First-principles data

formula; functional; minimum adsorbate–surface Si–Ti distance [angstrom]; d_min(Si_ads-Si_surf) [angstrom]; silicon–hydrogen bond length in the adsorbate [angstrom]; silicon–bromine bond length in the adsorbate [angstrom]
SiHBr on the Si-terminated (111) surface of C54-phase TiSi2; rev-vdW-DF2; 2.53; 2.53; 1.50; 2.27